DFT results

| Formula | Space group | System | Functional | Result |
|---|---|---|---|---|
| Au$_3$AsSe$_4$ | I$\bar{4}$2m | - | DFT-HSE06 | density of states within about 0.4 eV of the Fermi energy 0.131 states/eV per atom; ω$_{max}$(Γ) of the simulation cell 247.1 cm^-1 |
| Nb$_3$MoW | Cmcm | - | HSEsol | density of states within about 0.4 eV of the Fermi energy 0.706 states/eV per atom |
| Ti$_6$HfNb$_2$In$_3$ | Cmmm | - | rev-vdW-DF2 | density of states within about 0.4 eV of the Fermi energy 1.201 states/eV per atom |
| Mg2Zn4SbAs3 | Cm | - | DFT-r2SCAN | density of states within about 0.4 eV of the Fermi energy 0.058 states/eV per atom |
| Ta$_4$RhAu$_3$ | I4/mmm | - | SCAN | density of states within about 0.4 eV of the Fermi energy 0.591 states/eV per atom |
| TiSb$_2$Rh$_9$ | P$\bar{3}$m1 | fixed TiV$_2$Rh$_9$ cell | rev-vdW-DF2 | density of states within about 0.4 eV of the Fermi energy 0.659 states/eV per atom |
| AgCuAl$_4$ | P4/mcc | fixed IrCuAl$_4$ cell | DFT-r2SCAN | density of states within about 0.4 eV of the Fermi energy 0.321 states/eV per atom |
| La$_6$SbAs$_3$Se$_2$ | C2 | - | DFT-HSE06 | density of states within about 0.4 eV of the Fermi energy 0.284 states/eV per atom |